Calculated properties

Compound, Space group, Functional, Result
V2Pd9Zn, P4/mmm, DFT-r2SCAN, plasma frequency 3.36 eV; rms Fermi velocity 2.74 ×10⁵ m/s; resistivity times mean free path 13.2 ×10⁻¹⁶ Ω m²; lowest plasma frequency 1.88 eV; highest plasma frequency 3.90 eV; resistivity times mean free path along best axis 10.2 ×10⁻¹⁶ Ω m²
LiYMo2O8, I-4, r2SCAN shifted to the HSE06 gap, refractive index at 589 nm (across c) 2.21; refractive index at 589 nm (along c) 2.13
Bi2MnSnO6, R3, r2SCAN+U, bulk over shear modulus 3.41; longitudinal sound speed 3.88 km/s; transverse sound speed 1.78 km/s; mean sound speed 2.01 km/s; Debye temperature 249 K; minimum lattice thermal conductivity 0.72 W/(m K)
Y2AuSe, Cmcm, DFT-r2SCAN, interband ε2 (0.5 eV) 52; interband ε2 (0.75 eV) 32; interband ε2 (1 eV) 22; interband ε2 (1.25 eV) 16; interband ε2 (1.5 eV) 13; interband ε2 (2 eV) 8.6
YRuPdGe2, I-4m2, DFT-r2SCAN, unscreened plasma energy of free electrons 3.97 eV; least unscreened plasma energy over polarisations 3.37 eV; lowest plasmon 15.22 eV; plasmonic quality −ε1/ε2 at 633 nm 0.42; sunlight absorbed by an opaque piece 45 %; daylight through a 10 nm film 36 %
YIr4Ge6, I-42m, DFT-r2SCAN, wavelength (dip in reflectance) 430 nm; reflectance (dip in reflectance) 43 %
Ag6PbF12, R-3, DFT-r2SCAN, energy of formation -1.5 eV/atom
ScAgGa2, P4/mmm, DFT-r2SCAN, "electrons per atom (filled shells, Sc 3d) 2.0; band centre from the Fermi level (filled shells, Sc 3d) -1.79 eV; electrons per atom (filled shells, Ag 4d) 9.7; band centre from the Fermi level (filled shells, Ag 4d) -5.23 eV; electrons per atom (filled shells, Ga 4s) 1.2; band centre from the Fermi level (filled shells, Ga 4s) -6.14 eV"
Na2TlNbSe4, Fmm2, r2SCAN+rVV10, hole mass (along c) 0.79 m_e; hole mass (along a) 0.83 m_e; hole mass (along b) 1.2 m_e
Hf3Ti2Ir3, P6_3/mcm, DFT-r2SCAN, states at the Fermi level per eV per atom of its element (Hf 5d) 0.87; states at the Fermi level per eV per atom of its element (Ti 3d) 1.26; states at the Fermi level per eV per atom of its element (Ir 5d) 0.24
NiInCr4S8, F-43m, DFT-r2SCAN, bulk modulus 89 GPa
Li2Sn3Br8, C2/m, r2SCAN+rVV10, electron density of states mass 0.66 m_e; effective density of conduction states at 300 K 1.4e+19 per cm³; distance to the next conduction band 0.59 eV; hole mass 1.4 m_e; hole density of states mass 2.3 m_e; effective density of valence states at 300 K 8.5e+19 per cm³
RbTaWO6, Ima2, DFT-r2SCAN, energy of formation -2.7 eV/atom
Be2TeSe, I-42d, DFT-r2SCAN, gap slope with pressure -28.9 meV/GPa; calculated gap slope with log volume 1.98 eV; calculated least direct gap slope with log volume 1.98 eV; hydrostatic bulk modulus 68.4 GPa
Au8In2Sn, Immm, DFT-r2SCAN, "electrons per atom (filled shells, Au 5d) 9.7; band centre from the Fermi level (filled shells, Au 5d) -4.70 eV; electrons per atom (filled shells, In 5s) 1.3; band centre from the Fermi level (filled shells, In 5s) -5.93 eV; electrons per atom (filled shells, In 5p) 2.2; band centre from the Fermi level (filled shells, In 5p) -4.02 eV"
Mn2Fe2Ni2GaAl, P-4m2, DFT-r2SCAN, plasma frequency 3.51 eV; rms Fermi velocity 3.19 ×10⁵ m/s; resistivity times mean free path 13.7 ×10⁻¹⁶ Ω m²; lowest plasma frequency 3.50 eV; highest plasma frequency 3.54 eV; resistivity times mean free path along best axis 13.6 ×10⁻¹⁶ Ω m²